Within HSE06 ΔSCF on r²SCAN geometries, an Au interstitial (Au_i) in hexagonal gallium(III) nitride (charge +1, atom: Au with 2 N at 1.97 to 2.04 Å and 4 Ga at 2.26 to 2.73 Å, part of the defect) (remark: such values missed their lab check, which had only other elements; the frozen core may make Au's shifts too large) is found to have an Au 4f core-level shift with respect to Au_Ga in the -2 charge state of 3.90 eV.